First-principles data

When a Si atom (bonded to 1 O at 1.62 Å and 3 Si at 2.33 to 2.34 Å; bonded to the added O; 9.0 Å into the Si from the interface) at interstitial O (charge 0; 7.9 Å into the Si from the interface) in a stack of SiO2 on Si(110) is calculated with r2SCAN ΔSCF on HSE06 geometries (remark: atoms' shifts narrowly missed their lab check; one small model of the interface; the frozen core made Si's shifts 12% too large in test molecules), the defect-induced shift in the Si 2p binding energy of the same atom is 0.60 eV.
When a Si atom (bonded to 2 O at 1.56 to 1.65 Å, 1 H at 1.81 Å and 1 C at 1.82 Å; 2.2 Å from the defect's centre; 0.8 Å into the amorphous SiO2 from the interface) at an O vacancy (charge +2; 0.6 Å into the amorphous SiO2 from the interface) in a stack of SiO2 on 4H-SiC(11-20) is calculated with HSE06 ΔSCF (remark: atoms' shifts narrowly missed their lab check; one small model of the interface; the frozen core made Si's shifts 12% too large in test molecules), the defect-induced shift in the Si 2p binding energy of the same atom is 1.74 eV.